First-principles data

* hydroxylated monoclinic HfO2(-111), with 2.3 terminal OH and 2.3 bridging OH per nm², surface Hf atom (bonded to 7 O, and to F of the adsorbate; 1.9 Å below the adsorbate-free surface's top heavy atom) beside intact adsorbed MoF6, coverage 0.76 per nm²: HSE06 ΔSCF on r2SCAN+rVV10 geometries (remark: its lab check passed, but had no case like this; partly dissociated, with a bond stretched by over 18%; its calibration, in a metal, may not carry over; less sure for a transition metal in a compound) core-level Hf 4f7/2 binding energy (from the vacuum level of the adsorbate-free surface, calibrated to one measured line) 21.75 eV
* Pb2ZrTiO6 (lead zirconate titanate 50/50) (No. 160), interstitial As atom (As_i), growth conditions chosen to minimise the dopant's formation energy, As chemical potential -0.07 eV referenced to the element: r2SCAN with HSE06 band edges (remark: a lower state may be missing; not checked against measurements) formation energy with Fermi level at valence band top (charge -2) 10.75 eV, formation energy with Fermi level in mid gap 3.28 eV
* gas-phase reaction ZnCl(NHiPr) → ZnCl(NH2) + propene: PBE0-D3(BJ) (remark: not checked against measurements) activation enthalpy at 298 K (one step) 259.2 kJ/mol, activation entropy at 298 K and 1 bar (one step) -2 J/(mol K)
* bare Si(100) p(2×2) surface with tilted dimers, C atom (in C3H9Si; bonded to 3 H and Si; one of 3 alike) of reacted SiMe3(NHSiMe3) (split into C3H9Si (on Si) and C3H10NSi (on Si)), coverage = 0.85/nm2: r2SCAN on r2SCAN+rVV10 geometries (remark: other products may be lower) Bader charge of C (ground state) -0.64 e, Bader charge of C (with the core hole, counting its charge) -1.41 e, adsorbate's gain of Bader electrons with the core hole (which overstates the charge transfer) 0.54, range of the initial-state C 1s shifts over the like atoms (highest less lowest) 0.07 eV
* tetragonal (P42/nmc) Hf0.25Zr0.75O2 with uncompensated O vacancies on 3.12% of the O sites, 0 GPa, Zr24Hf8O62 quasirandom supercell, single configuration: r2SCAN+rVV10 (remark: not checked against measurements) mean optical permittivity 5.46
* 0.25 ML O(fcc)/Ir(111)-(2×2), surface O atom (bonded to 3 Ir, and to Al of the adsorbate; 0.1 Å above the adsorbate-free surface's top heavy atom) beside intact adsorbed AlEt3, coverage = 0.98/nm2: r2SCAN ΔSCF on r2SCAN+rVV10 geometries (remark: its lab check passed, but had no case like this; at best metastable, as a reacted form is lower) core-level O 1s binding energy (from the Fermi level, calibrated to one measured line) 530.57 eV
* ZB gallium monoarsenide, Ga vacancy (VGa), lowest-energy structure taken separately for each charge: r2SCAN lowest principal value of the elastic dipole (positive if it expands the crystal) (charge -1, Fermi level at the valence band top) -8.3 eV, middle principal value of the elastic dipole (positive if it expands the crystal) (charge -1, Fermi level at the valence band top) -7.6 eV, highest principal value of the elastic dipole (positive if it expands the crystal) (charge -1, Fermi level at the valence band top) -2.5 eV
* gas-phase reaction ReF4 → ReF3 + F: CCSD(T)//PBE0-D3(BJ) bond dissociation enthalpy at 298 K 448.0 kJ/mol
* H-covered Si0.75Ge0.25(001)-2×1, strained to the lattice of Si (−1.0%), reaction BH3(g) + H* → BH2* + H2(g) (exchange with a surface group; the two bonds swap partners) at a surface Si atom, 2.36 nm² cell: r2SCAN+rVV10 (remark: one random arrangement of the alloy; other bonds change too) length of the new B-Si bond in the product 1.92 Å
* gas-phase dissociative ionization e⁻ + CH2NHMe → CH3NHCH⁺ + H + 2 e⁻, parent molecule: methylaminomethyl radical: r2SCAN-D4//ωB97X-D3(BJ) (remark: not checked against measurements) thermochemical threshold energy at 0 K 10.78 eV
* vacancy-compensated Sr-doped Hf0.5Zr0.5O2 (monoclinic, P21/c) with 3.12% Sr on cation sites and 1.56% vacancies on O sites, +3% biaxial strain relative to the polar phase's (111) plane, lowest-energy orientation for this phase, one Zr16Hf15SrO63 SQS cell: LDA (remark: not checked against measurements) shortest edge of the pseudocubic cell 4.941 Å, middle edge of the pseudocubic cell 5.104 Å, longest edge of the pseudocubic cell 5.310 Å
* beta-Ga2O3 (C2/m), interstitial C, charge +2, atom: O with 1 C at 1.31 Å and 1 Ga at 1.99 Å, 1.3 Å from the defect: PBEsol ΔSCF on r2SCAN geometries (remark: such values missed their lab check) core-level O 1s binding-energy shift (relative to the same site in the perfect crystal) 3.01 eV, core-level O 1s binding-energy shift (relative to the mean over O's sites in the perfect crystal) 2.79 eV
* Mo(110) with adsorbed SiCl4: detailed balance with unit sticking on optB88-vdW//rev-vdW-DF2 (remark: the same calculation in rev-vdW-DF2 missed its lab check on binding energies) log10 of the desorption rate constant in s⁻¹ (200 °C) 8.9, log10 of the desorption rate constant in s⁻¹ (300 °C) 10.0, log10 of the desorption rate constant in s⁻¹ (400 °C) 10.7
* interstitial hydrogen in low-density amorphous InGaZnO4 (4.75 g/cm³), simulation cell of 168 atoms, sample ID 2: HSE06 (relaxed in HSE06) + transition-state theory with r2SCAN prefactors (remark: a learned potential made the glass; the activation energy is too high, to judge by measurements) log10 of the defect's diffusivity in cm²/s (charge +1, at 100 °C) -23.7, log10 of the defect's diffusivity in cm²/s (charge +1, at 200 °C) -19.0, log10 of the defect's diffusivity in cm²/s (charge +1, at 300 °C) -15.9, log10 of the defect's diffusivity in cm²/s (charge +1, at 400 °C) -13.7
* gas-phase dissociative ionization e⁻ + WCpH → WCp + H⁺ + 2 e⁻: PBE0-D3(BJ)//ωB97X-D3(BJ) (remark: not checked against measurements; a ground state's spin is unsure; a structure keeps a stray imaginary mode) thermochemical threshold energy at 0 K 17.07 eV
* dissociative (e,2e) reaction of gas-phase BHCl2 leading to neutral BHCl and the Cl⁺ ion: CCSD(T)//ωB97X-D3(BJ) (remark: not checked against measurements) thermochemical threshold energy at 0 K 18.08 eV
* gas-phase dissociative ionization e⁻ + MgCl(OSiMe3) → MgCl + OSiMe3⁺ (rearranged) + 2 e⁻: r2SCAN-D4//ωB97X-D3(BJ) (remark: not checked against measurements) thermochemical threshold energy at 0 K 10.82 eV
* gas-phase reaction Mo(NtBu)2Me2 → Mo(NtBu)2Me + Me: PBE0-D3(BJ) bond dissociation enthalpy at 298 K 287.6 kJ/mol, reaction entropy at 298 K and 1 bar 168 J/(mol K)
* the reaction HCOOH* → HCOO* + H* on Rh(111) precovered with 6.0 CO per nm², 1.01 nm² cell: r2SCAN+rVV10//rev-vdW-DF2 (remark: the same calculation in rev-vdW-DF2 missed its lab check on clean surfaces' barriers; the slab's lower magnetic state isn't used) activation barrier from the adsorbed reactant 0.58 eV, reverse activation barrier from the separately adsorbed products 1.10 eV
* reaction PbOF(g) + e⁻ → PbO⁺(g) + F⁻(g) + e⁻: PBE0-D3(BJ)//ωB97X-D3(BJ) (remark: not checked against measurements) thermochemical threshold energy at 0 K 8.64 eV
* (0001)-oriented wurtzite AlN between shorted (111)-oriented iridium electrodes, 8-cation-layer film, fcc Ir electrodes strained to the film's lattice, monodomain, sharp interfaces: r2SCAN+rVV10 (remark: this method missed its lab check; includes any change in the interface's bonding) change in the electron barrier on polarization switching (pointing away from the electrode minus toward it) -0.20 eV, change in the electron barrier on polarization switching (pointing away from the electrode minus toward it, scaled to a thick film) -0.20 eV, effective screening length -0.006 Å
* gas-phase dissociative electron attachment e⁻ + CH2(SiMe3)2 → (CH3)3SiCHSi(CH3)3 + H⁻, parent molecule: bis(trimethylsilyl)methane: ωB97M-V//ωB97X-D3(BJ) (remark: not checked against measurements) thermochemical threshold energy at 0 K 3.43 eV
* gas-phase dissociation 2-C5F8⁻ → CF3CF2CCCF2 + F⁻, parent molecule: octafluoro-2-pentyne: ωB97M-V//ωB97X-D3(BJ) (remark: not checked against measurements) dissociation energy at 0 K 2.59 eV
* Hf0.5Zr0.5O2 in the tetragonal P42/nmc structure with Bi replacing 12.5% of the cations, charge-balanced by vacancies on 3.12% of the O sites, 0 GPa, Hf14Zr14Bi4O62 quasirandom supercell, single configuration: r2SCAN+rVV10 (remark: not checked against measurements; the tetragonal cell is distorted, and is tetragonal only on average) shortest edge of the pseudocubic cell 5.115 Å, middle edge of the pseudocubic cell 5.129 Å, longest edge of the pseudocubic cell 5.222 Å